Computed values

According to PET-OMAD-S (machine-learned potential), WP (P-6m2) has an E − E(Pnma) of -28.37 meV atom⁻¹. At the HSE12 level, Ni2In-type calcium hydride (started as P63/mmc) (remark: doubtful: it includes the strain energy of another functional's geometry) shows an E − E(Pnma) of 62.87 meV atom⁻¹. At the vdW-DF3-opt2 level, hexagonal AgTlTe (P$\bar{6}$m2) (remark: doubtful: it includes the strain energy of another functional's geometry) shows an E − E(Pnma) of 41.26 meV atom⁻¹.